Task: estimate the r2SCAN result for a neutral Rh vacancy in MoRh2Co (I4/mmm) (32-atom cell).
Answer: average nearest-neighbor outward relaxation at the defect site -0.035 Å and largest atomic shift in the host crystal 0.056 Å

Task: estimate the r2SCAN result for neutral Mo on the W site in hexagonal WMo₂C₃ (P-62m) (36 atoms per supercell).
Answer: average nearest-neighbor outward relaxation at the defect site 0.004 Å and largest atomic shift in the host crystal 0.005 Å

Q: What does r2SCAN give for a neutral Ti-site vacancy in orthorhombic ScTiN (Pnma) (24 atoms per supercell)?
A: The average nearest-neighbor outward relaxation at the defect site is 0.105 Å and the largest atomic shift in the host crystal is 0.147 Å.

Q: What does r2SCAN give for a neutral Zn-on-As antisite (7-fold site) in SrCaZn2As3 (P-1) (28-atom cell)?
A: The average nearest-neighbor outward relaxation at the defect site is 0.008 Å and the largest atomic shift in the host crystal is 0.194 Å.

Q: What does r2SCAN give for a neutral Si-site vacancy (site 3 of 3) in tetragonal Ca₂Pt₃NiSi₄ (P-4m2) (30 atoms per supercell)?
A: The average nearest-neighbor outward relaxation at the defect site is 0.125 Å and the largest atomic shift in the host crystal is 0.356 Å.

Q: What does HSE06 give for a neutral O-site vacancy (site 1 of 4) in monoclinic TiGe₃O₈ (P2/m) (48 atoms per supercell)?
A: The average nearest-neighbor outward relaxation at the defect site is 0.012 Å and the largest atomic shift in the host crystal is 0.192 Å.

Q: What does r2SCAN give for a neutral Ca-site vacancy in tetragonal CaLa₂SbN (P4/mmm) (30 atoms per supercell)?
A: The average nearest-neighbor outward relaxation at the defect site is 0.161 Å and the largest atomic shift in the host crystal is 0.311 Å.

Q: What does r2SCAN give for a neutral O vacancy (2-fold site) in CuTi2O5 (C2/c) (32-atom cell)?
A: The average nearest-neighbor outward relaxation at the defect site is 0.468 Å and the largest atomic shift in the host crystal is 0.610 Å.

Task: estimate the PBEsol result for a neutral Mn-on-Ge antisite in inverse Heusler Mn2CoGe (F-43m) (32-atom cell) (remark: doubtful).
Answer: average nearest-neighbor outward relaxation at the defect site -0.049 Å and largest atomic shift in the host crystal 0.101 Å

Task: estimate the r2SCAN result for neutral Ge on the Sn site (next to 1 Ge and 3 Sn) in monoclinic Sn₃GeSi₂ (Cm) (36 atoms per supercell).
Answer: average nearest-neighbor outward relaxation at the defect site -0.125 Å and largest atomic shift in the host crystal 0.139 Å

Task: estimate the r2SCAN result for a neutral Cr-on-Co antisite in CrMnCoSi (F-43m) (32-atom cell) (remark: doubtful: the cell may not be fully relaxed).
Answer: average nearest-neighbor outward relaxation at the defect site 0.049 Å and largest atomic shift in the host crystal 0.066 Å

Task: estimate the PBEsol result for a neutral Ag-site vacancy (site 3 of 3) in orthorhombic Ag₂SnSe₃ (Fdd2) (24 atoms per supercell).
Answer: average nearest-neighbor outward relaxation at the defect site -0.229 Å and largest atomic shift in the host crystal 0.391 Å

Q: What does r2SCAN give for a neutral N-site vacancy (site 1 of 4) in tetragonal V₃W₃N₄ (P4mm) (40 atoms per supercell)?
A: The average nearest-neighbor outward relaxation at the defect site is -0.010 Å and the largest atomic shift in the host crystal is 0.149 Å.

Task: estimate the r2SCAN result for a neutral Cu-on-Ru antisite in RuCu3Al4 (P4/mmm) (32-atom cell).
Answer: average nearest-neighbor outward relaxation at the defect site 0.017 Å and largest atomic shift in the host crystal 0.019 Å

Task: estimate the HSE06 result for a neutral Al-site vacancy (site 1 of 4) in tetragonal Al₇P₂As₅ (I-4m2) (70 atoms per supercell).
Answer: average nearest-neighbor outward relaxation at the defect site -0.076 Å and largest atomic shift in the host crystal 0.089 Å

Task: estimate the r2SCAN result for a neutral Cd-site vacancy (next to 2 S and 2 Te) in orthorhombic ordered Cd₀.₅Hg₀.₅S₀.₂₅Te₀.₇₅ (Pmm2) (32 atoms per supercell).
Answer: average nearest-neighbor outward relaxation at the defect site -0.117 Å and largest atomic shift in the host crystal 0.296 Å

Task: estimate the r2SCAN result for a neutral Ga-site vacancy (next to 1 As and 3 P) in rhombohedral In₃Ga₄P₄As₃ (R3m) (42 atoms per supercell).
Answer: average nearest-neighbor outward relaxation at the defect site 0.008 Å and largest atomic shift in the host crystal 0.167 Å

Q: What does r2SCAN give for a neutral Pt vacancy (site 1 of 4) in YZr2Pt9 (P4/mmm) (24-atom cell)?
A: The average nearest-neighbor outward relaxation at the defect site is 0.002 Å and the largest atomic shift in the host crystal is 0.031 Å.

Q: What does r2SCAN give for a neutral Te-site vacancy (site 1 of 4) in monoclinic MgBeCd₂Te₄ (Cm) (48 atoms per supercell) (remark: doubtful: the result may have an error that comes from the set-up or the analysis)?
A: The average nearest-neighbor outward relaxation at the defect site is 0.656 Å.

Q: What does r2SCAN give for neutral vanadium on the Ru site in cubic V₇Ru (Im-3m) (32 atoms per supercell)?
A: The average nearest-neighbor outward relaxation at the defect site is 0.008 Å and the largest atomic shift in the host crystal is 0.043 Å.

Q: What does r2SCAN give for a neutral Ga vacancy (5-fold site) in LaRhNiGa2 (P4/nmm) (30-atom cell)?
A: The average nearest-neighbor outward relaxation at the defect site is -0.524 Å and the largest atomic shift in the host crystal is 1.821 Å.

Q: What does r2SCAN give for neutral As on the Ga site in trigonal ordered Ga₀.₂₅Al₀.₇₅P₀.₂₅As₀.₇₅ (P3m1) (32 atoms per supercell)?
A: The average nearest-neighbor outward relaxation at the defect site is 0.129 Å and the largest atomic shift in the host crystal is 0.172 Å.

Task: estimate the r2SCAN result for a neutral Cd-on-Zn antisite (site 2 of 2) in Mg3CdZn2Se6 (Cm) (36-atom cell).
Answer: average nearest-neighbor outward relaxation at the defect site 0.156 Å and largest atomic shift in the host crystal 0.168 Å

Q: What does r2SCAN give for a neutral vanadium-site vacancy in tetragonal VCo₆Ge (P4/mmm) (32 atoms per supercell) (remark: doubtful)?
A: The average nearest-neighbor outward relaxation at the defect site is -0.048 Å and the largest atomic shift in the host crystal is 0.066 Å.